Simulation summary

formula  symmetry  method  result
Sc$_3$NbMn$_8$  P1, no. 1  r²SCAN  mean atoms-in-molecules (AIM) basin volume for Sc 11.8 Å³; mean atoms-in-molecules (AIM) basin volume for Nb 19.5 Å³; mean atoms-in-molecules (AIM) basin volume for Mn 17.6 Å³
Y2AgGa2  P4/mbm  r²SCAN  mean atoms-in-molecules (AIM) basin volume for Y 17.1 Å³; mean atoms-in-molecules (AIM) basin volume for Ag 27.3 Å³; mean atoms-in-molecules (AIM) basin volume for Ga 24.1 Å³
C15 NdPt$_2$  -  r²SCAN  mean atoms-in-molecules (AIM) basin volume for Nd 18.1 Å³; mean atoms-in-molecules (AIM) basin volume for Pt 20.1 Å³
C$_{12}$H$_{20}$  P$\bar{1}$, no. 2  r2SCAN+rVV10  mean atoms-in-molecules (AIM) basin volume for C 8.4 Å³; mean atoms-in-molecules (AIM) basin volume for H 6.4 Å³
AgInGa$_4$  C2/m, no. 12  r²SCAN  mean atoms-in-molecules (AIM) basin volume for Ag 20.0 Å³; mean atoms-in-molecules (AIM) basin volume for In 23.3 Å³; mean atoms-in-molecules (AIM) basin volume for Ga 18.5 Å³
beta-NaHSO$_4$  -  r²SCAN  mean atoms-in-molecules (AIM) basin volume for Na 8.6 Å³; mean atoms-in-molecules (AIM) basin volume for H 1.6 Å³; mean atoms-in-molecules (AIM) basin volume for S 3.6 Å³; mean atoms-in-molecules (AIM) basin volume for O 17.0 Å³
La$_4$ZnSn$_8$  Pmm2, no. 25  r²SCAN  mean atoms-in-molecules (AIM) basin volume for La 24.6 Å³; mean atoms-in-molecules (AIM) basin volume for Zn 17.9 Å³; mean atoms-in-molecules (AIM) basin volume for Sn 32.3 Å³
MgZrSb  I4/mmm, no. 139  r²SCAN  mean atoms-in-molecules (AIM) basin volume for Mg 7.4 Å³; mean atoms-in-molecules (AIM) basin volume for Zr 20.6 Å³; mean atoms-in-molecules (AIM) basin volume for Sb 42.5 Å³
Ti$_3$WIr$_2$  P4/mmm, no. 123  r²SCAN  mean atoms-in-molecules (AIM) basin volume for Ti 9.1 Å³; mean atoms-in-molecules (AIM) basin volume for W 20.5 Å³; mean atoms-in-molecules (AIM) basin volume for Ir 21.5 Å³
Ba$_2$Pd$_6$CuSi  C2/m, no. 12  r²SCAN  mean atoms-in-molecules (AIM) basin volume for Ba 25.5 Å³; mean atoms-in-molecules (AIM) basin volume for Pd 21.6 Å³; mean atoms-in-molecules (AIM) basin volume for Cu 16.3 Å³; mean atoms-in-molecules (AIM) basin volume for Si 12.8 Å³
Hg$_2$GeS$_4$  I$\bar{4}$2m, no. 121  r2SCAN+rVV10  mean atoms-in-molecules (AIM) basin volume for Hg 24.5 Å³; mean atoms-in-molecules (AIM) basin volume for Ge 13.1 Å³; mean atoms-in-molecules (AIM) basin volume for S 27.7 Å³
double perovskite Ca2MnWO6  -  r2SCAN+U  mean atoms-in-molecules (AIM) basin volume for Ca 11.5 Å³; mean atoms-in-molecules (AIM) basin volume for Mn 9.5 Å³; mean atoms-in-molecules (AIM) basin volume for W 8.4 Å³; mean atoms-in-molecules (AIM) basin volume for O 13.2 Å³
Zr$_6$FeTe$_2$  P$\bar{6}$2m, no. 189  r²SCAN  mean atoms-in-molecules (AIM) basin volume for Zr 18.3 Å³; mean atoms-in-molecules (AIM) basin volume for Fe 22.2 Å³; mean atoms-in-molecules (AIM) basin volume for Te 30.1 Å³
SrMoO$_3$  P$\bar{1}$, no. 2  r2SCAN+U  mean atoms-in-molecules (AIM) basin volume for Sr 15.9 Å³; mean atoms-in-molecules (AIM) basin volume for Mo 10.2 Å³; mean atoms-in-molecules (AIM) basin volume for O 12.7 Å³
Hf$_2$Pd$_9$Al  P4/mmm, no. 123  r²SCAN  mean atoms-in-molecules (AIM) basin volume for Hf 12.3 Å³; mean atoms-in-molecules (AIM) basin volume for Pd 16.9 Å³; mean atoms-in-molecules (AIM) basin volume for Al 8.1 Å³
YMnInS$_3$  Cmcm, no. 63  r²SCAN  mean atoms-in-molecules (AIM) basin volume for Y 14.4 Å³; mean atoms-in-molecules (AIM) basin volume for Mn 12.7 Å³; mean atoms-in-molecules (AIM) basin volume for In 29.4 Å³; mean atoms-in-molecules (AIM) basin volume for S 30.6 Å³